Compound, Symmetry, System, Theory, Remark, Highest-frequency Γ mode without LO–TO splitting [cm⁻¹]
ZrCo6Sn4Si2, "P-6m2, No. 187", -, PET-OMat-S (machine-learned potential), without LO-TO splitting, 328
GaSnO3, P-31m, -, SevenNet-0 (machine-learned potential), without LO-TO splitting, 655
C6H9FO4, "P212121, No. 19", under 2 GPa pressure, r2SCAN+D3(BJ), without LO-TO splitting, 3410
HfSi5CGe5, P3m1, -, PET-OMat-S (machine-learned potential), without LO-TO splitting, 713
NaHTe, "P4/nmm, No. 129", -, SevenNet-l3i5+D3(BJ) (machine-learned potential), without LO-TO splitting, 2150
Ir5Cu, "P4/mmm, No. 123", -, DFT-PBEsol, without LO-TO splitting, 240
Sc2AgCu2, I4/mmm, -, DFT-PBEsol, without LO-TO splitting, 233
Mn3Co5Ni2, "P3m1, No. 156", -, PET-OMat-S (machine-learned potential), without LO-TO splitting, 283
C4H10Se, "P21, No. 4", under 1 GPa pressure, rVV10, without LO-TO splitting, 3045
WAlSe4, "Cmmm, No. 65", -, DFT-PBEsol, without LO-TO splitting, 352
RaPtCl6, "R-3m, No. 166", -, DFT-PBEsol, without LO-TO splitting, 340
Cd2SbCl, "R3m, No. 160", -, PET-OMAD-S (machine-learned potential), without LO-TO splitting, 188